Calculations on orthorhombic CaNi2Si (Cmcm) with r2SCAN yield an electronic density of states at the Fermi level N(E_F) of 0.37 per eV per atom.
With r2SCAN, we obtain for Na3Np2VSe6 (C2/m) a NN V–Se separation of 2.71 angstrom, a NN Np–Se separation of 2.88 angstrom and a NN Na–Se separation of 2.97 angstrom.
Calculations on monoclinic ordered LiBr0.2Cl0.8 (C2/m) with r2SCAN + SOC yield a magnitude of the valence-band spin splitting of 0.00 meV, a spin-splitting parameter α of the valence band of 0.00 eV Å, a CB spin splitting of 0.00 meV and a coefficient α of the linear-in-k spin splitting in the conduction band of 0.00 eV Å.
With r2SCAN+rVV10, we obtain for triclinic C13H18N4S (P-1) an elastic stiffness constant C24 of -2.0 GPa, an elastic stiffness constant C25 of -1.5 GPa, an elastic stiffness constant C26 of -1.3 GPa, an elastic stiffness constant C34 of -1.7 GPa, an elastic stiffness constant C35 of -1.4 GPa and an elastic stiffness constant C36 of -0.1 GPa.
Calculations on rhombohedral Tl2HgHfCl6 (R3) with r2SCAN+rVV10 yield an average partial charge on thallium by Bader partitioning of 0.77 e, an average partial charge on mercury by Bader partitioning of 0.05 e, an average partial charge on hafnium by Bader partitioning of 2.49 e and an average partial charge on chlorine by Bader partitioning of -0.68 e.
Calculations on orthorhombic MnFe14Co (Cmmm) with r2SCAN yield a compression modulus of 170 GPa.
Calculations on Ti8CoNi3 (P4/mmm) with r2SCAN yield a V/N of 14 Å3/atom.
With r2SCAN+rVV10, we obtain for monoclinic CH7N7O4 (Pc) a distance to the convex hull of 481 meV/atom, a cohesive energy (E_coh) of 3.84 eV/atom and a volumetric mass density of 1.80 g/cm³.